Ti2Pt3Zn2 (R-3m) by r2SCAN → formation energy -0.77 eV per atom
tetragonal UCuAs2 (P4/nmm, no. 129) by LDA (remark: doubtful: it includes the strain energy of another functional's geometry) → formation energy -0.40 eV per atom